Computed values

GGA-PBEsol predicts that the coincidence interface of Mo(110) with Ti-terminated TiN(111) (matched at 14:13 surface cells, rotated by 0.8°, TiN strained by 0.2% and -2.7%) (remark: the same calculation in r2SCAN missed its lab check; an idealized interface; its electronic or magnetic state is unsure) has an adhesion work of 5.25 J/m2.

r2SCAN-D4//ωB97X-D3(BJ) gives neutral loss of CO on electron ionization of gaseous Mo(CO)2(PF3) (products: Mo(CO)(PF3)⁺ + CO + 2 e⁻) (remark: not checked against measurements; a ground state's spin is unsure) a thermochemical onset at 0 K of 10.06 eV.

ωB97M-V//r2SCAN+rVV10 gives the etch step *In + *OH + HF(g) + NH3(g) → *In-F + H2O(g) + NH3(g) (HF turning OH into H2O, with NH3 as the proton's relay, with its F going to In) on a-InGaZnO4 with 6.9 OH/nm² (surface unit cell of 1.16 nm²) (remark: not checked against measurements; one patch of a glass that a learned potential made; the surface is metastable, as it has a lower form) a coadsorption energy of the two molecules before reaction (negative = bound) of -1.36 eV, a most favorable ΔEr among the sites examined, with reactants and products both at infinite separation of -0.45 eV and a reaction energy to the adsorbed products, referenced to the separated reactants, excluding desorption of -1.69 eV.

optB88-vdW//r2SCAN+rVV10 predicts that an inhibitor layer of iodoethane (bound by EtI → C2H4* + I* + ½ H2) on bare W(110) slab (1.48 nm² surface unit cell) (remark: r2SCAN+rVV10 missed its lab check on layers' densities and losses; the first product reacted further) has a coverage-dependent reaction energy per added molecule (0 to 0.7 molecules per nm²) of -2.90 eV, a coverage-dependent reaction energy per added molecule (0.7 to 1.3 molecules per nm²) of -2.93 eV, a coverage-dependent reaction energy per added molecule (1.3 to 2 molecules per nm²) of -2.88 eV, a coverage-dependent reaction energy per added molecule (2 to 2.7 molecules per nm²) of -2.03 eV and a coverage-dependent reaction energy per added molecule (2.7 to 3.4 molecules per nm²) of -0.22 eV.

r²SCAN predicts that an O atom (neighbours Zn at 1.91 Å (which has 3 O), Zn at 1.99 Å (4 O), Zn at 2.14 Å (4 O), In at 2.32 Å (6 O); 2.78 Å from the defect) at an O vacancy (charge +1; the missing O was bonded to 1 In and 2 Zn; nearest metals Zn at 1.9 Å, Zn at 1.9 Å, In at 2.3 Å, Zn at 2.8 Å and Zn at 3.1 Å) in amorphous In-Ga-Zn oxide (In:Ga:Zn = 5:1:6) (remark: not checked against measurements; a learned potential made the glass; it may ionize in a larger cell; this form is never the stable one in HSE06) has a ¹⁷O a_iso of -41.7 MHz, a ¹⁷O hyperfine principal value (smallest in magnitude) of -32.7 MHz, a principal value of A(¹⁷O) with the second-largest magnitude of -32.8 MHz and a largest-magnitude principal value of the ¹⁷O hyperfine tensor of -59.4 MHz.

GGA-PBEsol predicts that the band of the bend of OH bonded to Si (mixed with the bend of CH bonded to two C and Ru; 2 modes per cell) at the reacting site after the step O-H* + Ru(EtCp)(dmpd) → O-Ru(EtCp)* + Hdmpd (dmpd = 2,4-dimethylpentadienyl) on (101) surface of α-cristobalite SiO2 with 4.9 Q³ silanols/nm² (1.6 nm² supercell) (remark: not checked against measurements; the product may have lower forms) has an IR intensity per cell with the field normal to the surface of 36 km/mol.

ωB97X-D3(BJ) predicts that the gas-phase addition WO2Cl2 + SiH4 → W(SiH3O)(OH)Cl2 has an activation entropy ΔS‡ at 298 K and 1 bar for the singlet pathway from isolated reactants of -146.4 J/(mol K) and a vibrational zero-point component of Δ‡H on the singlet PES referenced to the separated reactants of 0.3 kJ/mol.

r2SCAN + T-matrix and Boltzmann transport gives a substitutional H impurity at the C site in 3C-SiC in F-43m (q = +1, H relaxed into a vacancy–H_i-like complex, phonon–electron scattering omitted, n_def = 1 × 10^20 cm^-3) (remark: this method missed its lab check on dopants that give free carriers; the defect's scattering is probably a little low; may not be converged in the phonon mesh) a lattice thermal conductivity at 300 K with defect scattering from force-constant changes only of 177 W/m-K.

PBE0-D3(BJ)//ωB97X-D3(BJ) predicts that gaseous AcOnBu (name: butyl acetate) (remark: not checked against measurements) has an adiabatic ionisation energy to the rearranged cation of 8.67 eV.

r2SCAN+rVV10 gives the reaction MoOCl4* + H2 → MoHOCl3* + HCl on a-Ta2O5 surface (4.7 OH·nm⁻²) in the final state of MoCl5 → MoCl4* + Cl* (whose relaxed geometry includes transfer of one O from the surface to Mo) (1.27 nm² surface unit cell) (remark: one patch of a glass that a learned potential made; the precursor's own reaction is doubtful; the reference surface relaxed to a lower form; the slab has a lower form) a dTS(H–Cl) of the bond formed in the reaction of 1.58 Å, a dTS(Mo–H) of the bond formed in the reaction of 1.84 Å, a transition-state distance of the cleaved H-H bond of 0.97 Å, a dTS(Mo–Cl) of the bond cleaved in the reaction of 3.08 Å, a lower bound on the saddle-point imaginary frequency of 179 1/cm and a zero-point correction to the activation energy measured from the separated reactants of 0.09 eV.

optB88-vdW//rev-vdW-DF2 gives SiHI3(ads) → SiHI2(ads) + I(ads) on Si-terminated NbSi2(10-12) (remark: the same calculation in rev-vdW-DF2 missed its lab check; the barrier may be too low, as DFT didn't follow the whole path) an ETS relative to the gas-phase reactant of -1.51 eV.

harmonic transition-state theory on RPBE//rev-vdW-DF2 gives the reaction Ti(NH)Cl* → TiNCl* + H* on N/Ti-terminated TiN(100) (remark: the barrier may be too low, as DFT didn't follow the whole path) a log10(kf/s⁻¹) at 200 °C of 3.1, a log10(kf/s⁻¹) at 300 °C of 4.8, a log10(kf/s⁻¹) at 400 °C of 5.9 and a log10 of the backward rate constant in site⁻¹ s⁻¹ at 300 °C and unit coverages of 11.6.

optB88-vdW//rev-vdW-DF2 gives CH2CO adsorbed on Ni-terminated δ-Ni2Si(100) (axes b < a < c) (remark: the same calculation in rev-vdW-DF2 missed its lab check on binding energies) a harmonic ΔG_ads at 200 °C, 10 Pa of -0.03 eV, a harmonic ΔG_ads at 300 °C, 10 Pa of 0.23 eV and a harmonic ΔG_ads at 400 °C, 10 Pa of 0.49 eV.

rev-vdW-DF2 gives a layer of atomic O on the Al/Ir-terminated IrAl(110) surface (5.9 O atoms per nm²) (remark: this method missed its lab check on pure metals) a mean adsorption energy per O atom (O taken from gaseous H2O minus H2, negative if exothermic) of -0.63 eV.

PBE0-D3(BJ)//ωB97X-D3(BJ) predicts that the oxidative addition reaction Co(CO)2(NO) + H2O → CoH(OH)(CO)2(NO) in the gas phase (remark: the same calculation in ωB97M-V missed its lab check on activation energies; spin-contaminated) has an enthalpy barrier at 298 K with respect to the free reactants on the singlet potential energy surface of 144.2 kJ/mol.

r2SCAN+rVV10 gives one Sn atom on free-standing monolayer 1H-MoS2 with one S vacancy in the upper face (at the transition state for passing through) a z coordinate relative to the sheet's mid-plane of -0.72 Å, a Bader charge on the Sn atom of 0.60 e, a Hirshfeld atomic spin moment, Sn of 0.06 μ_B, a total magnetisation of 0 μ_B, a r_min(Sn–S) of 2.31 Å and a r_min(Sn–Mo) of 2.60 Å.

scalar-relativistic LDA gives an isolated pair of neutral Cl and Sb atoms (lowest electronic state found, relative to the separate atoms) (remark: not checked against measurements) a potential energy of interaction with the atoms 0.6 Å apart of 923.8 eV, a potential energy of interaction with the atoms 0.7 Å apart of 549.1 eV, a potential energy of interaction with the atoms 0.8 Å apart of 335.8 eV, a potential energy of interaction with the atoms 0.9 Å apart of 214.8 eV, a potential energy of interaction with the atoms 1 Å apart of 142.2 eV and a potential energy of interaction with the atoms 1.1 Å apart of 95.67 eV.

r2SCAN+rVV10 predicts that the reaction OH(surface) + HCl(g) → Cl(surface) + H2O(g) on Cl-substituted GaN(0001) (8.6 OH replaced per nm², top Ga initially 75% OH-capped and 25% H2O-capped) (surface unit cell of 1.05 nm²) (remark: not checked against measurements; a rebuilt layer, which a real surface needn't reach; the polar slab has an unscreened field; the starting surface has a lower form) has a mean reaction energy between zero coverage and this coverage of -0.26 eV and a mean reaction energy between 5.7 nm⁻² and this coverage of 0.11 eV.

r2SCAN+rVV10//rev-vdW-DF2 predicts that the reaction H2* + I* → HI* + H* on Mo(110) (remark: not checked against measurements) has an energy change of the surface reaction, each species adsorbed on its own of 1.53 eV.

RPBE//rev-vdW-DF2 predicts that N2H4(ad) → 2 NH2(ad) on Rh(111) (CH2CHCH2 precoverage: 2.0 nm⁻²) (1.01 nm² surface supercell) (remark: not checked against measurements) has an energy change of the surface reaction, each species adsorbed on its own of -1.22 eV.

rev-vdW-DF2 predicts that SiHCl2 on Si-terminated Mo5Si3(110) has a net QTAIM charge on the adsorbate of -0.35 e, a work function shift on adsorption at 1 adsorbate per 1.01 nm² of 0.37 eV and a wavenumber of the stiffest harmonic adsorbate mode of 1525 1/cm.

HSE06 on r2SCAN geometries predicts that an In atom (with a share of the trapped electrons; neighbours O at 2.10, 2.33, 2.44 and 2.46 Å; nearest metal Zn at 2.66 Å; 3.22 Å from the defect) at interstitial H (charge -1; as a hydroxyl; nearest metals In at 2.5 Å, Zn at 2.5 Å, In at 2.9 Å, Zn at 3.0 Å and In at 3.2 Å) in amorphous In-Ga-Zn oxide (In:Ga:Zn = 2:2:1) (remark: such values missed their lab check, which had only other elements; a learned potential made the glass; metals trap two of the electrons, and in HSE06 such forms are almost never as stable as charge +1; includes a lasting rearrangement of the glass) has a quadrupole coupling constant C_Q of ¹¹⁵In of -380 MHz and an asymmetry parameter of the nuclear quadrupole interaction of 0.72.

r²SCAN predicts that a substitutional Ru impurity at the Zr site in baddeleyite (ZrO2) (defect charge of -2) has a QTAIM charge of a single O atom 3.7 Å away from the defect centre of -1.30 e and a mean Bader charge on 2 Zr atoms at 3.9 Å from the defect centre of 2.63 e.

ωB97X-D3(BJ) predicts that the metathesis reaction In(CH3)3 + AlH(CH3)2 → InH(CH3)2 + Al(CH3)3 in the gas phase has a r(In–H) for the bond formed in the first product of 1.74 Å, a MBO(In–H) for the new bond in the first product of 0.93, a charge on In in the first product from Hirshfeld population analysis of 0.55 e, an Al-C distance (new bond, second product) of 1.96 Å, a Mayer bond order of the new Al-C bond in the second product of 1.05 and a Hirshfeld charge on Al in the second product of 0.59 e.

rev-vdW-DF2 gives SiClF2* dissociation into SiClF* and F* on the Si-terminated C49-TiSi2(021) surface (a < c < b) a fluorine-silicon distance in the activated complex (bond being broken) of 2.14 Å, an imaginary frequency of the transition state (magnitude, rigid slab) of 80 1/cm, a Q_ads^TS (Bader, net) of -0.90 e and a ZPE correction to Ea,fwd of -0.04 eV.

HSE gives ZrO2:Mn (Pca2₁, 9.38% cation-site substitution, 4.69% of O sites vacant for charge balance) (fully relaxed Zr29Mn3O61 supercell, one special quasi-random structure) (remark: not checked against measurements; a more distorted form of the stress-free polar phase is lower) a mean optical dielectric constant of 4.58.

CCSD(T)//PBE0-D3(BJ) predicts that the gas-phase reaction Rh(MeCp)(CO)2 → Rh(CO)2 + MeCp (remark: not checked against measurements) has a bond-breaking enthalpy at 298 K of 390.7 kJ/mol.

r2SCAN-D4/SMD//B3LYP-D4 with no outer waters gives the aqueous equilibrium [In(H2O)6]³⁺ + CO3²⁻ ⇌ [In(HCO3)(OH)(H2O)4]⁺ + H2O (ligand, in any protonation state: carbonate) (remark: the same calculation in ωB97M-V/SMD missed its lab check; the method's mean absolute error on like measurements is 8.8 log units) a log stability constant (log₁₀ K) at 25 °C of 29.1.

RPBE//rev-vdW-DF2 gives the elementary step SiH4* → SiH3* + H* on Si-covered Ru(0001) with 11.8 preadsorbed Si atoms per nm² (1.02 nm² surface supercell) (remark: not checked against measurements; an adsorbed state may be short-lived; the surface itself rearranges; the layer rearranges into a lower form than its reference; the layer has a lower arrangement that the search missed) an energy change of the surface reaction, each species adsorbed on its own of -1.39 eV.

PBEsol (partly with r2SCAN force constants) + T-matrix and Boltzmann transport gives interstitial Ni in cubic AlAs (defect conc. 1E20/cm³, charge 0) (remark: the same calculation in r2SCAN missed its lab check; rough, as an atom is too loosely held to be harmonic) a lattice thermal conductivity κL at 200 K of 39.6 W/m-K, a lattice thermal conductivity κL at 400 K of 22.8 W/m-K and a lattice thermal conductivity κL at 600 K of 16.3 W/m-K.

HSE06 (relaxed in HSE06) gives an O vacancy holding one H in amorphous In-Ga-Zn oxide (In:Ga:Zn = 1:2:1) (Fermi level at the conduction band minimum, against ½O2 and ½H2) (remark: a learned potential made the glass; not checked against measurements) a root-mean-square deviation of the formation energy from its site average, charge +1 of 0.32 eV.

LAK on r2SCAN geometries gives an O atom (bonded to 1 In and 3 Zn; 3.55 Å from the defect) at interstitial H (charge +1; as a hydroxyl; nearest metals Zn at 2.4 Å, Zn at 2.4 Å, Zn at 2.5 Å, Zn at 2.7 Å and Zn at 2.8 Å) in amorphous multicomponent oxide with In, Ga and Zn cations in a mole ratio of 1:1:4 (remark: such values missed their lab check; a learned potential made the glass) a NQCC C_Q for ¹⁷O of -1.96 MHz.